CaMg2CdO4 (Cmmm) (+3% biaxial strain in the (001) plane, other dimensions held) was studied in PBEsol+D3(BJ), where its theoretical Eg (direct) equals 2.464 eV.